Relaxed structures from a DFT study of a Si vacancy near the interface of nitrided SiO2 on the polar faces of 4H-SiC

They can include metastable forms and reference structures, such as a clean host or a free molecule. Learned potentials proposed many of the starting structures, and made any amorphous part.

A periodic cell (C83H3N13O62Si121, charge +1, net moment 1 μB), relaxed in r2SCAN:
282
Lattice="11.0972 0 0 -0.4268 11.089 0 -0.4669 -0.38 26.8402" pbc="T T T"
C 7.997 0.692 0.556
C 2.039 2.049 0.718
C 3.297 7.277 0.697
C 0.218 7.935 0.691
C 10.141 2.929 0.806
C 6.353 6.5 0.757
N 5.018 1.366 0.937
C 1.226 5.045 0.875
N 8.388 8.774 0.896
N 5.419 9.555 0.875
N 10.556 10.96 0.909
N 7.109 3.595 0.986
N 4.206 4.272 0.982
N 9.262 5.81 1.018
N 2.462 10.238 0.951
Si 9.741 1.125 1.314
Si 5.04 7.839 1.277
Si 2.005 8.538 1.333
Si 10.059 9.277 1.3
Si 7.117 9.998 1.257
Si 1.59 0.314 1.362
Si 6.694 1.891 1.361
Si 3.769 2.576 1.366
Si 0.776 3.318 1.432
Si 8.79 4.122 1.44
Si 5.855 4.763 1.442
Si 2.957 5.502 1.429
Si 8.062 7.063 1.406
Si 4.152 10.747 1.364
Si -0.146 6.236 1.472
C 9.7 1.122 3.227
C 5.008 7.758 3.2
C 2.006 8.484 3.236
C 10.14 9.227 3.22
C 7.145 10.017 3.193
C 1.592 0.366 3.26
C 6.724 1.846 3.258
C 3.725 2.578 3.27
C 0.759 3.319 3.306
C 8.846 4.075 3.313
C 5.869 4.813 3.313
C 2.895 5.549 3.303
C -0.107 6.274 3.329
C 7.995 7.044 3.286
C 4.156 10.721 3.257
Si 6.293 0.128 3.878
Si 3.301 0.857 3.895
Si 0.316 1.59 3.897
Si 8.423 2.34 3.9
Si 5.436 3.075 3.909
Si 2.466 3.814 3.92
Si 10.562 4.546 3.933
Si 7.57 5.316 3.927
Si 4.597 6.048 3.904
Si 1.605 6.773 3.909
Si 9.704 7.528 3.912
Si 6.714 8.285 3.858
Si 3.726 8.991 3.857
Si 0.736 9.726 3.876
Si 8.854 10.476 3.851
C 6.296 0.125 5.785
C 3.307 0.857 5.8
C 0.323 1.588 5.804
C 8.431 2.337 5.801
C 5.438 3.077 5.808
C 2.459 3.817 5.811
C 10.567 4.553 5.82
C 7.571 5.312 5.813
C 4.593 6.048 5.795
C 1.603 6.776 5.806
C 9.706 7.53 5.808
C 6.712 8.271 5.771
C 3.73 8.988 5.772
C 0.746 9.722 5.785
C 8.856 10.47 5.765
Si 1.607 0.348 6.408
Si 9.71 1.095 6.412
Si 6.722 1.848 6.418
Si 3.729 2.584 6.43
Si 0.753 3.317 6.43
Si 8.847 4.073 6.414
Si 5.863 4.81 6.423
Si 2.891 5.546 6.413
Si -0.113 6.292 6.414
Si 7.994 7.04 6.419
Si 5.014 7.766 6.406
Si 2.029 8.499 6.407
Si 10.136 9.255 6.422
Si 7.149 9.986 6.4
Si 4.163 10.712 6.391
C 1.627 0.326 8.322
C 9.72 1.092 8.303
C 6.721 1.852 8.313
C 3.719 2.579 8.33
C 0.752 3.311 8.325
C 8.837 4.084 8.291
C 5.853 4.808 8.317
C 2.89 5.542 8.295
C -0.116 6.3 8.296
C 7.998 7.042 8.319
C 5.014 7.759 8.3
C 2.034 8.485 8.329
C 10.147 9.27 8.334
C 7.154 9.986 8.298
C 4.182 10.71 8.305
Si 8.006 0.621 8.937
Si 5.011 1.359 8.93
Si 10.097 2.835 8.884
Si 7.139 3.587 8.939
Si 1.177 5.081 8.897
Si 9.281 5.802 8.937
Si 6.29 6.532 8.942
Si 3.318 7.249 8.94
Si 0.307 8.016 8.945
Si 8.437 8.772 8.941
Si 5.46 9.469 8.924
Si 2.496 10.194 8.91
Si -0.065 -0.095 8.994
Si 2.022 2.027 8.964
Si 4.148 4.308 8.953
C 10.067 2.852 10.734
C 7.995 0.633 10.834
C 4.96 1.336 10.819
C 7.128 3.593 10.835
C 1.17 5.106 10.759
C 9.283 5.817 10.843
C 6.29 6.534 10.841
C 3.311 7.254 10.847
C 8.454 8.812 10.835
C 5.433 9.456 10.821
C 0.043 0.008 10.945
C 1.941 1.905 10.873
C 4.121 4.293 10.861
C 0.312 8.056 10.851
Si 0.702 3.337 11.179
Si 6.691 1.867 11.441
Si 8.007 7.066 11.443
Si 4.162 10.685 11.4
Si 9.71 1.172 11.467
Si 3.651 2.553 11.479
Si 8.853 4.079 11.457
Si 5.854 4.809 11.489
Si 2.842 5.522 11.503
Si -0.112 6.284 11.503
Si 5.012 7.733 11.496
Si 2.018 8.431 11.471
Si 10.166 9.342 11.496
Si 7.134 10.007 11.456
C 1.293 0.68 11.646
C 0.703 3.384 12.899
C 1.521 0.487 13.257
C 6.652 1.898 13.3
C 7.988 7.082 13.303
C 1.967 8.536 13.322
C 7.083 10.024 13.334
C 4.083 10.715 13.272
C 9.69 1.202 13.356
C 3.665 2.636 13.362
C 8.88 4.074 13.379
C 5.889 4.844 13.403
C 2.814 5.526 13.435
C -0.139 6.29 13.449
C 4.961 7.733 13.412
C 10.088 9.343 13.381
Si 6.216 0.175 13.915
Si 3.274 0.909 13.902
Si 0.318 1.885 13.894
Si 8.367 2.381 13.944
Si 2.19 3.761 13.909
Si -0.398 4.422 13.933
Si 7.646 5.359 13.94
Si 3.678 9 13.905
Si 5.393 3.14 13.994
Si 9.662 7.619 13.961
Si 6.688 8.282 13.978
Si 0.695 9.803 13.989
Si 8.77 10.582 13.955
Si 4.541 5.976 14.072
Si 1.557 6.761 14.081
C 0.724 3.331 15.22
O 3.546 0.943 15.539
O 7.945 5.505 15.548
H 6.694 8.279 15.457
O 3.485 8.987 15.522
O 8.308 2.201 15.578
O 8.485 10.755 15.582
N 6.215 0.406 15.657
N 5.305 3.096 15.748
O 4.535 5.688 15.707
N 9.488 7.841 15.665
N 0.736 9.508 15.746
N 1.632 6.87 15.845
Si 7.835 0.758 16.194
Si 4.949 1.448 16.256
H 0.715 3.294 16.309
Si 2.124 8.518 16.276
Si 8.97 6.388 16.443
Si 4.995 4.5 16.747
O 10.351 5.52 16.691
Si -0.62 8.859 16.663
Si 0.607 6.328 17.169
O 6.129 5.18 17.697
O 0.043 7.772 17.685
O 7.812 0.861 17.769
O 8.196 6.834 17.757
O 2.574 8.533 17.802
O 9.792 9.785 17.79
O 4.775 1.48 17.866
O 3.913 3.945 17.858
Si 6.858 6.362 18.531
O 1.156 5.72 18.585
O 5.914 7.668 18.714
Si 3.96 2.588 18.763
O 0.234 0.725 18.88
O 2.459 2.058 19.016
Si 9.993 10.51 19.222
Si 7.576 0.373 19.285
O 5.974 10.341 19.345
Si 2.433 8.913 19.357
O 2.041 10.482 19.388
Si 1.681 0.796 19.615
Si 5.492 8.835 19.764
O 8.528 10.805 19.757
O 7.437 5.806 19.924
Si 0.673 6.408 20.02
O 3.901 8.791 20.003
O 7.411 1.728 20.142
O 10.135 6.22 20.098
O 1.392 7.882 20.067
O 4.65 2.755 20.204
O -0.398 9.84 20.558
Si 8.804 5.516 20.744
O 8.928 3.888 20.857
O 1.392 0.888 21.218
O 6.182 8.445 21.165
Si 7.92 2.706 21.342
O 1.197 5.689 21.378
Si 5.135 2.597 21.738
Si 0.192 10.676 21.846
O 6.547 3.382 21.899
O 5.455 1.061 22.17
O 8.575 6.13 22.212
O 7.582 10.42 22.151
O 8.651 1.83 22.498
Si 6.597 9.201 22.516
O 3.982 3.105 22.735
O 10.508 0.021 22.801
O 1.254 9.896 22.796
Si 8.953 0.318 23.003
Si 1.302 5.784 22.986
O 5.319 9.806 23.294
O 2.363 6.912 23.445
O 7.349 8.156 23.447
O 1.836 4.365 23.516
Si 7.735 6.602 23.488
Si 5.279 0.235 23.552
O 6.401 5.7 23.665
O -0.088 6.122 23.731
O 3.713 0.22 23.863
Si 3.184 3.654 24.019
Si 2.034 10.347 24.153
O 8.594 0 24.569
O 4.599 7.308 24.718
O 6.122 0.878 24.803
O 4.199 4.671 24.766
Si 5.302 5.847 24.829
O 8.643 6.52 24.805
Si 3 7.516 24.793
O 2.576 9.05 24.93
O 1.51 0.119 25.131
O 2.645 2.533 25.059
Si 10.134 6.041 25.09
O -0.051 2.145 25.214
O 8.273 2.361 25.359
Si 7.593 0.864 25.518
O 9.994 4.46 25.468
Si 1.43 1.644 25.675
Si 9.74 2.902 25.823
O 2.527 6.694 26.124
O -0.283 7.132 26.124
O 6.137 5.83 26.211
H 0.8 4.67 26.624

A periodic cell (C83H3N13O62Si121, charge +2), relaxed in r2SCAN:
282
Lattice="11.0972 0 0 -0.4268 11.089 0 -0.4669 -0.38 26.8402" pbc="T T T"
C 7.975 0.69 0.55
C 2.017 2.048 0.718
C 3.274 7.278 0.7
C 0.197 7.935 0.691
C 10.12 2.928 0.802
C 6.332 6.501 0.759
N 4.993 1.365 0.937
C 1.205 5.046 0.875
N 8.362 8.774 0.897
N 5.392 9.556 0.877
N 10.532 10.958 0.907
N 7.085 3.594 0.985
N 4.181 4.27 0.988
N 9.24 5.811 1.021
N 2.437 10.238 0.953
Si 7.091 9.998 1.249
Si 9.717 1.125 1.303
Si 5.016 7.84 1.275
Si 1.982 8.538 1.333
Si 10.035 9.275 1.291
Si 1.565 0.314 1.355
Si 6.67 1.889 1.351
Si 3.744 2.575 1.363
Si 0.754 3.318 1.425
Si 8.768 4.122 1.431
Si 5.831 4.764 1.437
Si 2.933 5.503 1.429
Si 8.038 7.063 1.404
Si 4.125 10.746 1.361
Si -0.169 6.236 1.468
C 9.671 1.12 3.221
C 4.98 7.759 3.204
C 1.98 8.485 3.241
C 10.113 9.224 3.218
C 7.113 10.015 3.192
C 1.563 0.365 3.26
C 6.695 1.843 3.253
C 3.698 2.576 3.273
C 0.735 3.319 3.303
C 8.823 4.073 3.31
C 5.844 4.813 3.312
C 2.87 5.551 3.307
C -0.129 6.272 3.331
C 7.968 7.042 3.287
C 4.126 10.721 3.261
Si 8.822 10.472 3.835
Si 6.26 0.127 3.876
Si 3.27 0.856 3.894
Si 0.287 1.592 3.88
Si 8.393 2.339 3.884
Si 5.41 3.075 3.901
Si 2.441 3.816 3.916
Si 10.54 4.544 3.926
Si 7.545 5.312 3.92
Si 4.572 6.049 3.904
Si 1.581 6.776 3.911
Si 9.678 7.522 3.901
Si 6.685 8.282 3.854
Si 3.698 8.993 3.862
Si 0.709 9.725 3.868
C 6.255 0.124 5.791
C 3.265 0.859 5.812
C 0.283 1.594 5.79
C 8.396 2.337 5.79
C 5.412 3.076 5.803
C 2.436 3.821 5.814
C 10.546 4.549 5.823
C 7.546 5.304 5.81
C 4.57 6.049 5.8
C 1.579 6.785 5.816
C 9.675 7.516 5.801
C 6.681 8.265 5.773
C 3.698 8.993 5.785
C 0.709 9.722 5.785
C 8.817 10.463 5.756
Si 1.552 0.354 6.388
Si 9.669 1.093 6.366
Si 6.689 1.846 6.409
Si 3.707 2.586 6.422
Si 0.736 3.314 6.419
Si 8.825 4.068 6.403
Si 5.839 4.807 6.418
Si 2.868 5.554 6.415
Si -0.134 6.289 6.409
Si 7.962 7.029 6.408
Si 4.981 7.769 6.411
Si 2 8.51 6.427
Si 10.096 9.24 6.383
Si 7.105 9.981 6.391
Si 4.121 10.716 6.415
C 1.53 0.342 8.319
C 9.656 1.092 8.275
C 6.693 1.852 8.309
C 3.71 2.581 8.325
C 0.746 3.303 8.337
C 8.827 4.07 8.288
C 5.836 4.801 8.318
C 2.871 5.556 8.304
C -0.135 6.294 8.296
C 7.965 7.019 8.312
C 4.979 7.765 8.314
C 10.087 9.228 8.311
C 7.099 9.977 8.297
C 4.111 10.725 8.335
C 1.997 8.526 8.357
Si 10.485 10.951 8.845
Si 7.951 0.608 8.916
Si 4.996 1.361 8.942
Si 2.034 2.017 8.938
Si 10.092 2.822 8.861
Si 7.127 3.581 8.934
Si 1.165 5.081 8.894
Si 9.265 5.789 8.928
Si 6.256 6.528 8.94
Si 0.287 8.007 8.943
Si 8.37 8.744 8.92
Si 5.392 9.481 8.938
Si 4.131 4.316 8.95
Si 3.278 7.277 8.959
Si 2.398 10.266 8.985
C 10.116 2.768 10.713
C 7.977 0.601 10.818
C 5.017 1.37 10.844
C 7.155 3.587 10.835
C 1.177 5.074 10.754
C 9.285 5.78 10.836
C 6.263 6.532 10.842
C 8.378 8.765 10.815
C 5.377 9.476 10.846
C 2.055 1.832 10.864
C 4.131 4.32 10.866
C 3.258 7.305 10.87
C 0.273 8.052 10.85
C 2.297 10.412 10.97
Si 0.757 3.276 11.166
Si 9.676 1.095 11.411
Si 8.883 4.04 11.449
Si 7.984 7.019 11.438
Si 10.061 9.258 11.446
Si 6.722 1.875 11.454
Si 3.756 2.593 11.505
Si 5.873 4.809 11.494
Si 2.84 5.551 11.508
Si -0.114 6.258 11.502
Si 4.977 7.741 11.506
Si 1.969 8.541 11.518
Si 7.091 9.981 11.462
Si 4.175 10.759 11.493
C 2.035 0.502 11.633
C 0.771 3.355 12.875
C 1.7 0.436 13.183
C 9.784 1.132 13.293
C 6.722 1.875 13.316
C 8.023 7.056 13.293
C 10.14 9.342 13.329
C 7.128 9.997 13.342
C 3.738 2.624 13.385
C 8.936 4.037 13.361
C 5.935 4.831 13.405
C 2.846 5.506 13.442
C -0.101 6.254 13.449
C 4.989 7.717 13.423
C 2.002 8.481 13.368
C 4.18 10.712 13.356
Si 0.423 1.829 13.81
Si 8.447 2.347 13.92
Si 2.25 3.74 13.907
Si -0.346 4.375 13.921
Si 7.696 5.33 13.935
Si 9.703 7.587 13.94
Si 3.718 8.982 13.938
Si 8.819 10.542 13.944
Si 6.293 0.157 13.971
Si 3.414 0.905 13.987
Si 5.473 3.134 14.023
Si 6.721 8.251 13.983
Si 0.768 9.75 13.98
Si 4.575 5.959 14.077
Si 1.595 6.742 14.104
C 0.785 3.236 15.188
O 8.449 2.164 15.548
O 8.005 5.473 15.535
H 6.733 8.246 15.462
O 3.514 8.986 15.55
O 3.642 0.964 15.613
N 9.523 7.833 15.635
O 8.569 10.731 15.567
N 6.319 0.413 15.702
O 4.567 5.671 15.706
N 0.752 9.508 15.735
N 5.404 3.099 15.771
N 1.667 6.859 15.862
Si 7.948 0.749 16.214
Si 5.063 1.462 16.317
H 0.768 3.169 16.275
Si 2.145 8.513 16.289
Si 9.025 6.37 16.427
O 10.409 5.503 16.66
Si -0.607 8.857 16.661
Si 5.047 4.503 16.762
Si 0.643 6.322 17.184
O 6.178 5.196 17.694
O 8.26 6.819 17.74
O 0.054 7.765 17.675
O 7.935 0.883 17.782
O 2.57 8.551 17.814
O 9.793 9.771 17.79
O 4.884 1.509 17.92
O 3.955 3.942 17.851
Si 6.915 6.377 18.524
O 1.179 5.72 18.6
O 5.989 7.696 18.677
O 0.314 0.687 18.836
Si 4.015 2.605 18.791
O 2.523 2.042 19.017
Si 10.041 10.505 19.217
Si 7.643 0.397 19.3
O 6.046 10.357 19.324
Si 2.483 8.912 19.38
O 2.119 10.484 19.442
Si 1.733 0.788 19.622
Si 5.56 8.849 19.74
O 9.026 -0.241 19.787
O 7.476 5.822 19.92
Si 0.704 6.412 20.042
O 3.969 8.777 19.974
O 7.445 1.752 20.146
O 10.165 6.241 20.114
O 1.444 7.876 20.081
O 4.679 2.82 20.231
O -0.35 9.824 20.543
Si 8.833 5.535 20.76
O 8.956 3.909 20.876
O 6.244 8.448 21.139
O 1.389 0.898 21.212
Si 7.954 2.721 21.359
O 1.219 5.681 21.392
Si 5.161 2.622 21.763
Si 0.211 10.671 21.84
O 6.582 3.387 21.931
O 5.457 1.073 22.157
O 8.58 6.158 22.218
O 7.573 10.447 22.154
O 8.692 1.839 22.504
Si 6.603 9.211 22.504
O 10.517 -0.008 22.789
O 4.008 3.12 22.764
O 1.275 9.898 22.789
Si 8.97 0.321 23.005
Si 1.31 5.784 23.001
O 5.297 9.8 23.245
Si 5.276 0.232 23.529
O 1.844 4.368 23.535
Si 7.731 6.624 23.492
O 2.364 6.92 23.455
O 7.345 8.179 23.457
O 6.395 5.722 23.666
O -0.086 6.12 23.735
O 3.714 0.231 23.861
Si 3.193 3.66 24.04
Si 2.039 10.354 24.153
O 8.614 0.006 24.573
O 4.595 7.321 24.744
O 6.126 0.856 24.785
O 4.2 4.682 24.793
Si 5.301 5.861 24.836
O 8.638 6.534 24.809
Si 2.995 7.527 24.803
O 2.576 9.062 24.941
O 1.505 0.126 25.123
O 2.646 2.537 25.076
Si 10.126 6.044 25.087
O -0.061 2.152 25.212
O 8.256 2.363 25.357
Si 7.59 0.859 25.506
O 9.976 4.465 25.47
Si 1.421 1.648 25.67
Si 9.725 2.905 25.814
O 2.507 6.701 26.128
O -0.292 7.131 26.128
O 6.14 5.839 26.217
H 0.78 4.673 26.624

A periodic cell (C83H3N13O62Si121, charge +2), relaxed in r2SCAN:
282
Lattice="11.0972 0 0 -0.4268 11.089 0 -0.4669 -0.38 26.8402" pbc="T T T"
C 7.994 0.694 0.556
C 2.037 2.051 0.717
C 3.295 7.278 0.695
C 0.216 7.937 0.689
C 10.139 2.93 0.805
C 6.352 6.5 0.756
N 5.016 1.368 0.938
C 1.225 5.047 0.875
N 8.385 8.777 0.897
N 5.417 9.557 0.875
N 10.553 10.962 0.909
N 7.106 3.596 0.988
N 4.204 4.273 0.984
N 9.26 5.811 1.02
N 2.46 10.24 0.952
Si 9.738 1.128 1.308
Si 5.039 7.84 1.269
Si 2.003 8.54 1.328
Si 10.056 9.279 1.293
Si 7.115 10 1.251
Si 1.587 0.316 1.356
Si 6.692 1.892 1.357
Si 3.766 2.578 1.36
Si 0.773 3.319 1.427
Si 8.788 4.123 1.435
Si 5.853 4.765 1.438
Si 2.955 5.504 1.425
Si 8.059 7.064 1.401
Si 4.15 10.748 1.358
Si -0.149 6.238 1.468
C 9.697 1.124 3.227
C 5.007 7.76 3.198
C 2.003 8.486 3.236
C 10.137 9.229 3.22
C 7.142 10.018 3.193
C 1.59 0.367 3.26
C 6.72 1.847 3.259
C 3.723 2.58 3.269
C 0.756 3.321 3.306
C 8.843 4.076 3.313
C 5.867 4.814 3.314
C 2.893 5.55 3.303
C -0.109 6.276 3.33
C 7.992 7.045 3.287
C 4.154 10.722 3.257
Si 3.724 8.992 3.85
Si 8.851 10.477 3.844
Si 6.29 0.129 3.873
Si 3.299 0.859 3.887
Si 0.313 1.592 3.888
Si 8.42 2.341 3.895
Si 5.433 3.077 3.905
Si 2.463 3.815 3.914
Si 10.559 4.548 3.927
Si 7.568 5.318 3.923
Si 4.595 6.05 3.899
Si 1.602 6.774 3.902
Si 9.702 7.53 3.907
Si 6.712 8.286 3.853
Si 0.734 9.727 3.868
C 6.294 0.127 5.787
C 3.305 0.859 5.799
C 0.319 1.591 5.803
C 8.427 2.339 5.801
C 5.434 3.078 5.812
C 2.456 3.819 5.811
C 10.563 4.555 5.821
C 7.568 5.315 5.813
C 4.592 6.049 5.795
C 1.601 6.777 5.806
C 9.703 7.533 5.809
C 6.71 8.272 5.772
C 3.728 8.989 5.771
C 0.744 9.724 5.784
C 8.853 10.472 5.765
Si 1.604 0.351 6.388
Si 9.706 1.097 6.401
Si 6.719 1.849 6.414
Si 3.725 2.585 6.424
Si 0.75 3.32 6.419
Si 8.843 4.076 6.407
Si 5.861 4.812 6.419
Si 2.89 5.549 6.406
Si -0.116 6.295 6.408
Si 7.991 7.042 6.415
Si 5.013 7.767 6.4
Si 2.027 8.499 6.395
Si 10.133 9.258 6.415
Si 7.146 9.986 6.395
Si 4.161 10.713 6.381
C 1.625 0.331 8.317
C 9.716 1.096 8.301
C 6.718 1.852 8.316
C 3.712 2.578 8.34
C 0.745 3.316 8.327
C 8.833 4.088 8.29
C 5.851 4.808 8.318
C 2.889 5.544 8.294
C -0.118 6.304 8.296
C 7.997 7.044 8.32
C 5.013 7.76 8.301
C 2.031 8.485 8.329
C 10.146 9.276 8.341
C 7.151 9.987 8.3
C 4.179 10.71 8.309
Si 8.003 0.619 8.93
Si 5.009 1.359 8.929
Si 2.009 2.034 8.941
Si 10.087 2.84 8.872
Si 7.136 3.588 8.935
Si 1.177 5.089 8.886
Si 9.278 5.805 8.933
Si 6.289 6.532 8.94
Si 3.32 7.249 8.936
Si 0.305 8.018 8.942
Si 8.434 8.773 8.94
Si 5.458 9.467 8.923
Si 2.49 10.195 8.869
Si -0.069 -0.084 8.97
Si 4.147 4.311 8.951
C 10.063 2.85 10.728
C 8.006 0.626 10.835
C 4.962 1.332 10.821
C 7.129 3.591 10.836
C 1.175 5.104 10.751
C 9.285 5.816 10.843
C 6.291 6.533 10.842
C 3.313 7.25 10.847
C 8.459 8.814 10.837
C 5.436 9.454 10.824
C 0.093 0.017 10.949
C 1.94 1.859 10.889
C 4.12 4.29 10.862
C 0.315 8.058 10.852
Si 0.678 3.358 11.17
Si 6.696 1.87 11.447
Si 8.007 7.064 11.446
Si 4.175 10.681 11.414
Si 9.694 1.19 11.477
Si 3.668 2.556 11.493
Si 8.847 4.085 11.458
Si 5.857 4.809 11.493
Si 2.846 5.522 11.504
Si -0.114 6.284 11.505
Si 5.014 7.73 11.5
Si 2.026 8.428 11.474
Si 10.164 9.33 11.509
Si 7.135 9.999 11.462
C 1.278 0.705 11.626
C 0.711 3.38 12.886
C 1.539 0.47 13.184
C 6.658 1.894 13.304
C 7.99 7.078 13.305
C 1.972 8.53 13.323
C 7.083 10.02 13.338
C 4.088 10.712 13.28
C 9.696 1.195 13.358
C 3.674 2.639 13.364
C 8.886 4.068 13.378
C 5.894 4.841 13.406
C 2.816 5.522 13.435
C 4.962 7.73 13.414
C 10.084 9.337 13.384
C -0.133 6.285 13.451
Si 6.22 0.173 13.928
Si 3.292 0.915 13.896
Si 0.311 1.892 13.877
Si 2.201 3.759 13.904
Si -0.394 4.423 13.932
Si 7.65 5.356 13.946
Si 3.682 8.996 13.913
Si 8.367 2.381 13.954
Si 5.403 3.141 14.007
Si 9.659 7.61 13.97
Si 6.688 8.275 13.986
Si 0.692 9.778 13.984
Si 8.764 10.572 13.967
Si 4.545 5.972 14.079
Si 1.562 6.759 14.091
C 0.736 3.308 15.207
O 3.538 0.944 15.53
O 7.957 5.498 15.548
H 6.694 8.273 15.464
O 3.486 8.99 15.526
O 8.314 2.198 15.582
O 8.482 10.757 15.585
N 6.213 0.407 15.663
O 4.532 5.682 15.708
N 9.486 7.84 15.666
N 0.736 9.509 15.734
N 5.304 3.094 15.754
N 1.639 6.871 15.847
Si 7.833 0.758 16.21
Si 4.942 1.447 16.265
H 0.722 3.243 16.294
Si 2.127 8.521 16.284
Si 8.978 6.382 16.45
O 10.367 5.517 16.673
Si -0.622 8.861 16.666
Si 4.996 4.5 16.76
Si 0.615 6.328 17.176
O 6.135 5.185 17.694
O 0.046 7.772 17.678
O 7.807 0.864 17.779
O 8.205 6.825 17.761
O 2.568 8.546 17.806
O 9.796 9.79 17.787
O 4.761 1.476 17.868
O 3.912 3.943 17.861
Si 6.863 6.362 18.54
O 1.16 5.72 18.587
O 5.924 7.671 18.713
Si 3.956 2.589 18.776
O 0.239 0.723 18.88
O 2.456 2.062 19.026
Si 9.997 10.511 19.227
Si 7.575 0.372 19.301
O 5.972 10.343 19.349
Si 2.434 8.917 19.369
O 2.048 10.487 19.4
Si 1.681 0.798 19.628
Si 5.497 8.834 19.77
O 8.529 10.797 19.755
O 7.441 5.801 19.928
Si 0.676 6.407 20.029
O 3.905 8.782 20.002
O 10.139 6.217 20.097
O 1.391 7.882 20.064
O 7.419 1.728 20.151
O 4.659 2.757 20.206
O -0.394 9.837 20.558
Si 8.809 5.516 20.753
O 8.933 3.889 20.866
O 1.385 0.888 21.227
O 6.186 8.442 21.168
Si 7.926 2.708 21.354
O 1.203 5.687 21.381
Si 5.139 2.599 21.745
O 6.551 3.382 21.908
Si 0.191 10.671 21.853
O 5.454 1.062 22.171
O 8.579 6.139 22.214
O 7.575 10.426 22.151
O 8.659 1.831 22.507
Si 6.595 9.202 22.52
O 3.982 3.108 22.735
O 10.505 0.007 22.806
O 1.255 9.891 22.799
Si 8.952 0.315 23.007
Si 1.306 5.784 22.991
O 5.314 9.804 23.294
O 2.369 6.913 23.446
O 1.836 4.365 23.524
Si 7.736 6.608 23.491
O 7.351 8.163 23.453
Si 5.275 0.234 23.552
O 6.402 5.705 23.665
O -0.085 6.126 23.732
O 3.709 0.221 23.865
Si 3.186 3.654 24.022
Si 2.034 10.344 24.156
O 8.592 -0.002 24.573
O 4.601 7.309 24.733
O 6.118 0.877 24.805
O 4.202 4.67 24.77
Si 5.304 5.847 24.829
O 8.642 6.522 24.809
Si 3.002 7.516 24.795
O 2.576 9.05 24.937
O 1.508 0.117 25.134
O 2.647 2.533 25.063
Si 10.134 6.043 25.088
O -0.053 2.145 25.213
O 8.27 2.363 25.361
Si 7.589 0.865 25.514
O 9.995 4.463 25.471
Si 1.429 1.644 25.67
Si 9.739 2.904 25.818
O 2.522 6.692 26.125
O -0.283 7.133 26.125
O 6.141 5.824 26.213
H 0.797 4.672 26.624
